{"compound": "cubic Y2O3", "space_group": "Ia-3", "system": "Hf on Y's site next to interstitial O, charge -1, on the Y site with 6 O at 2.25 to 2.33 Å", "method": "DFT (r2SCAN)", "remark": "such values missed their lab check, which had only other elements", "initial-state ΔEB(Y 3d) w.r.t. perfect crystal (avg. of 2 atoms at r = 2.8 Å from defect center, lower-valued of 2 site types at this r) [eV]": -0.30, "initial-state ΔEB(Y 3d) w.r.t. perfect crystal (one atom at r = 2.8 Å from defect center, higher-valued of 2 site types at this r) [eV]": -0.21, "initial-state EB(defective) − EB(pristine) for Y 3d, averaged over 2 atoms 3.7 Å from the defect center [eV]": -0.24, "initial-state Y 3d core-level binding energy shift relative to the pristine crystal for an atom 5.4 Å from the defect center [eV]": -0.41}